First-principles data

reaction Ta(N(CH3)2)3N* → Ta(N(CH3)2)3* + N* on N-terminated ε-TaN(10-11)
functional: optB88-vdW//rev-vdW-DF2
remark: this method puts whole depositions too far uphill
ΔE$_{rxn}$ (species adsorbed separately): 0.69 eV

elementary step SiCl$_2$F* → SiClF* + Cl* on Si-terminated MoSi$_2$(10$\bar{1}$1) (hexagonal phase)
functional: rev-vdW-DF2
remark: not checked against measurements
ΔE$_{rxn}$ (species adsorbed separately): -0.66 eV